{"formula": "gas-phase reaction Rh(EtCp)(cod) → RhH(cod) + cyclo[C(CHCH3)CHCHCHCH]", "case": "cod: 1,5-cyclooctadiene", "xc": "PBE0-D3(BJ)", "remark": "the same calculation in ωB97M-V missed its lab check on main-group barriers", "activation enthalpy at 298 K (one step) [kJ/mol]": 322.6, "activation entropy ΔS‡ at 298 K, 1 bar, one step [J/(mol K)]": 5}
{"formula": "surface reaction AlH₃Br(ads) + WBr₄(ads) → WHBr₄(ads) + AlH₂Br(ads) on W(110)", "xc": "harmonic transition-state theory on r²SCAN+rVV10//rev-vdW-DF2", "remark": "the same calculation in rev-vdW-DF2 missed its lab check on barriers; the path may rise further; only an estimate, as no saddle converged; a reactant or product has no intact minimum", "log10 of the forward reaction rate per site in s⁻¹ at unit coverages and 200 °C": 5.2, "log10 of the forward reaction rate per site in s⁻¹ at unit coverages and 300 °C": 6.4, "log10 of the forward reaction rate per site in s⁻¹ at unit coverages and 400 °C": 7.3}
{"formula": "the gas-phase dissociation [CuI]2 → CuI + CuI", "xc": "ωB97M-V//ωB97X-D3(BJ)", "remark": "not checked against measurements", "bond dissociation energy at 0 K [eV]": 2.33}
{"formula": "NiAl (nickel monoaluminide)", "sg": "Pm3̄m", "case": "Mo in solid solution, element-rich limits at μi = μi(pure element) or where a vacancy formation energy reaches zero, other compounds neglected", "xc": "optB86b-vdW on r²SCAN geometries", "remark": "the same calculation in r2SCAN missed its lab check", "activation energy for Al-vacancy-mediated diffusion at equilibrium under Ni-rich conditions, referenced to the most stable site [eV]": 2.65, "activation energy for Al-vacancy-mediated diffusion at equilibrium under Al-rich conditions, referenced to the most stable site [eV]": 4.92}
{"formula": "amorphous In-Ga-Zn oxide (In:Ga:Zn = 1:4:1)", "case": "metal with a share of the trapped electrons at an O vacancy holding one H (charge -1; with two electrons trapped on metals)", "xc": "LAK ΔSCF on r²SCAN geometries", "remark": "not checked against measurements; a learned potential made the glass; without the cell's charged background, about 0.2 eV higher per unit of positive charge; some sites include a lasting rearrangement of the glass; most sites are probably less stable than at charge +1", "ΔEB(In 3d) relative to the In average in the defect-free film (mean of 4 sites where the atom is In) [eV]": -0.37, "In 3d CLS (min. of 4 In sites, site BE minus average In BE in the defect-free film) [eV]": -0.80, "highest In 3d core-level shift among 4 In sites, relative to the mean In 3d binding energy of the defect-free film [eV]": 0.12}
{"formula": "B2 GaRu", "case": "structure optimized with r2SCAN", "xc": "LAK + Boltzmann transport with a constant mean free path", "remark": "the same calculation in r2SCAN missed its lab check", "low-field Hall coefficient R0 at T = 295 K [×10⁻¹⁰ m³/C]": 1.51}
{"formula": "CHCCH* dissociation into CHC* and CH* on Mo(110)", "xc": "r²SCAN+rVV10//rev-vdW-DF2", "remark": "not checked against measurements", "ΔrE for separately adsorbed species [eV]": -0.92}
{"formula": "cleavage of the WHF₂–H bond in gas-phase WH₂F₂", "xc": "ωB97M-V//ωB97X-D3(BJ)", "remark": "not checked against measurements; a ground state's spin is unsure", "bond dissociation energy at 0 K [eV]": 3.01}
{"formula": "gas-phase dissociative electron attachment e⁻ + MoOCl(OiPr) → MoO(OiPr) + Cl⁻", "xc": "PBE0-D3(BJ)//ωB97X-D3(BJ)", "remark": "not checked against measurements", "thermochemical onset at 0 K [eV]": 0.80}
{"formula": "zinc blende boron phosphide", "sg": "F4̄3m", "case": "point defect Cuᵢ, 1×10²⁰ cm⁻³ of defects in the +1 charge state, neglecting phonon-carrier scattering", "xc": "HSE06 (partly with r²SCAN force constants) + T-matrix and Boltzmann transport", "remark": "the same calculation in r2SCAN missed its lab check on dopants that give free carriers", "lattice thermal conductivity at 300 K with a boundary scattering length of 20 nm [W/(m K)]": 29.9, "lattice thermal conductivity at 300 K with a boundary scattering length of 100 nm [W/(m K)]": 71.8, "lattice thermal conductivity at 300 K with a boundary scattering length of 1000 nm [W/(m K)]": 122}
{"formula": "product complex of the gas-phase reaction Ru(C2H5)Cp(CO)2 + SiH(OSiH3)3 → RuHCp(CO)2 + Si(OSiH3)3(CH2CH3)", "case": "singlet; second reactant: a molecular model of a hydride; surface modeled: silica", "xc": "PBE0-D3(BJ)//ωB97X-D3(BJ)", "remark": "not checked against measurements", "relative enthalpy at 298 K (vs. separated reactants) [kJ/mol]": -107.9}
{"formula": "CuAl", "sg": "C2/m", "case": "Ru on Al's site, the 4i Al site whose nearest neighbor is Cu at 2.50 Å, cell with β = 125°", "xc": "RPBE + defect scattering theory", "remark": "not checked against measurements", "Δρ0,avg/c in the dilute limit [μΩ cm per at.%]": 28.6}
{"formula": "silicon-I", "case": "point defect In_Si, charge 0, spin 1/2, about Cs symmetry, nucleus: In with 4 Si at 2.52 to 2.60 Å, part of the defect, 2.6 Å from the atom with the most spin", "xc": "r²SCAN on HSE06 geometries", "remark": "the cell is far too small for this state", "net unpaired spin inside the atomic Voronoi polyhedron [electrons]": 0.054}
{"formula": "beta-silicon nitride", "case": "point defect Nᵢ, total magnetic moment 1 μB for q = -2 and 0 μB for q = -3, metastable configuration at q = -2", "xc": "r2SCAN meta-GGA", "remark": "one charge is never the lowest (negative U); an unsure charge correction; such energies were too low in their lab check", "vertical emission energy for radiative capture of an electron by the defect in charge state -2 [eV]": 2.62, "vertical valence-band-to-defect transition energy, initial charge -2 [eV]": 2.37}
{"formula": "an O vacancy with added 2 H near the interface of amorphous SiO2 on amorphous InGaZnO4 (model 2)", "case": "0.4 Å into the amorphous SiO2 from interface 1", "xc": "r2SCAN meta-GGA", "remark": "one site in one model; includes a wider rearrangement of the stack; the passivant doesn't stay bonded at the defect; an unsure charge correction; its depth differs with its charge; not checked against measurements", "E_bind(2 H) referenced to free atoms, positive for binding, at EF = EV of a-InGaZnO₄ [eV]": 8.72}
{"formula": "Mo₃Al₈", "sg": "C2/m", "case": "randomly distributed Al vacancies, c = 6.1/100 per lattice site, or 8% relative to Al sites only", "xc": "r²SCAN on PBEsol geometries", "estimated relative weight of Al states in the Fermi-level PDOS [%]": 8, "estimated relative weight of Mo states in the Fermi-level PDOS [%]": 92}